[DFT (r2SCAN)] V_O + 2H defect close to the β-Ga2O3(-201)/amorphous SiO2 interface, 1.0 Å into the β-Ga2O3 from interface 1 (remark: one site in one model; the passivant doesn't stay bonded at the defect; its depth differs with its charge; the same calculation in HSE06 missed its lab check): (+2/0) trap energy level above the β-Ga2O3 valence band (ET − EV) = 2.71 eV